## tetragonal AlCoLa₂O₆ (P4/mmm, no. 123)
DFT (PBE) results
density of states within about 0.2 eV of the Fermi level: 0.343 states/eV per atom
spin polarisation near the Fermi level: -73.17 %

## hexagonal Sb (P6₃/mmc, no. 194)
DFT (PBEsol) results
density of states within about 0.2 eV of the Fermi level: 0.663 states/eV per atom
mean Fermi velocity: 11.27 10⁵ m/s